DFT results

Q: What does r2SCAN meta-GGA give for Li2SnN2 in P-3m1?
A: The effective hole mass parallel to the ab plane is 0.63 m₀ and the c-axis hole effective mass is 2.9 m₀.

Q: What does r2SCAN meta-GGA give for tetragonal perovskite SrZrO3?
A: The effective hole mass parallel to the ab plane is 3.5 m₀ and the c-axis hole effective mass is 1.7 m₀.

Q: What does r2SCAN meta-GGA give for TlBa2(OH)7 in C2/c?
A: The hole mass along an axis tilted 9° from [101] is 3.3 m₀, the hole eff. mass (b direction) is 8.6 m₀ and the hole mass along an axis tilted 3° from [10−1] is 21 m₀.

Task: estimate the r2SCAN+U result for BaNiCr2O8 in R-3.
Answer: effective hole mass parallel to the ab plane 2.7 m₀

Task: estimate the r2SCAN meta-GGA result for PbCdZnO4 in Imma.
Answer: m*_h,a 0.88 m₀, hole eff. mass (b direction) 8.8 m₀ and c-axis hole effective mass 17 m₀

Task: estimate the r2SCAN+rVV10 result for Rb3HoSb2Te6 in C2/m.
Answer: hole eff. mass (b direction) 0.43 m₀, m*_h,a 0.43 m₀ and effective hole mass along the ab-plane normal 44 m₀

Task: estimate the r2SCAN+rVV10 result for Ba2HgSbP in P2_1/m.
Answer: hole eff. mass (b direction) 0.075 m₀, m_h at 8° to the (001) plane normal 0.53 m₀ and hole band mass in a direction inclined at 8° to [100] 0.99 m₀

Q: What does r2SCAN+rVV10 give for C15H9N3O2 in P-1?
A: The m_h at 4° to the (001) plane normal is 2.6 m₀, the hole effective mass at 3° from the b axis is 11 m₀ and the m_h at 4° to the (100) plane normal is 21 m₀.

Task: estimate the r2SCAN+U result for CaNiSc4O8 in R3m.
Answer: effective hole mass parallel to the ab plane 26 m₀ and c-axis hole effective mass 12 m₀

Q: What does r2SCAN+rVV10 give for PbYInCl6 in P-31c?
A: The effective hole mass parallel to the ab plane is 1.7 m₀ and the c-axis hole effective mass is 48 m₀.

Q: What does r2SCAN+rVV10 give for Cs3Eu2Cl9 in P-3m1?
A: The effective hole mass parallel to the ab plane is 2.1 m₀ and the c-axis hole effective mass is 14 m₀.

Task: estimate the r2SCAN meta-GGA result for K3TmSc2O6 in C2/m.
Answer: m*_h,a 1.3 m₀, hole eff. mass (b direction) 1.3 m₀ and effective hole mass along the ab-plane normal 8.1 m₀

Task: estimate the r2SCAN meta-GGA result for Na3H2F in P-3m1.
Answer: effective hole mass parallel to the ab plane 2.4 m₀

Task: estimate the r2SCAN meta-GGA result for K2Ca3Si3O10 in C2/c.
Answer: m_h at 18° to the (100) plane normal 3.5 m₀, hole band mass in a direction inclined at 18° to [001] 7.5 m₀ and hole eff. mass (b direction) 25 m₀

Task: estimate the r2SCAN+rVV10 result for Cs2RbSr2Cl7 in I4/mmm.
Answer: effective hole mass parallel to the ab plane 6.0 m₀ and c-axis hole effective mass 8.6 m₀

Task: estimate the r2SCAN meta-GGA result for K3LiRhO4 in C2/c.
Answer: m_h at 19° to the (100) plane normal 7.8 m₀ and hole eff. mass (b direction) 25 m₀

Q: What does r2SCAN+rVV10 give for Sr2CaSnTe4 in P2/m?
A: The m_h at 15° to the (001) plane normal is 0.63 m₀, the hole eff. mass (b direction) is 1.6 m₀ and the hole band mass in a direction inclined at 15° to [100] is 3.2 m₀.

Q: What does r2SCAN meta-GGA give for GdTaO4 in Cmc2_1?
A: The m*_h,a is 1.2 m₀, the c-axis hole effective mass is 6.1 m₀ and the hole eff. mass (b direction) is 23 m₀.

Q: What does r2SCAN+rVV10 give for MgSn3Cl8 in C222?
A: The c-axis hole effective mass is 0.19 m₀, the m*_h,a is 0.21 m₀ and the hole eff. mass (b direction) is 12 m₀.

Task: estimate the r2SCAN+U+rVV10 result for Tl2NiAs2O6 in P-1.
Answer: hole mass along an axis tilted 22° from [1−10] 1.3 m₀, hole mass along an axis tilted 23° from [10−1] 3.7 m₀ and hole mass along an axis tilted 17° from [101] 6.7 m₀

Task: estimate the r2SCAN+rVV10 result for C12H24HgI2O6 in C2/m.
Answer: hole band mass in a direction inclined at 10° to [001] 3.3 m₀, m_h at 10° to the (100) plane normal 16 m₀ and hole eff. mass (b direction) 47 m₀

Task: estimate the r2SCAN+U+rVV10 result for FeBrCl2 in Imma.
Answer: m*_h,a 0.48 m₀, c-axis hole effective mass 3.0 m₀ and hole eff. mass (b direction) 35 m₀

Task: estimate the r2SCAN+rVV10 result for C13H16ClNOS in P-1.
Answer: hole effective mass at 17° from the b axis 3.0 m₀, hole band mass in a direction inclined at 19° to [100] 19 m₀ and effective hole mass along the ab-plane normal 48 m₀

Task: estimate the r2SCAN+rVV10 result for Cs2MnTe2 in Ibam.
Answer: c-axis hole effective mass 2.9 m₀ and m*_h,a 3.0 m₀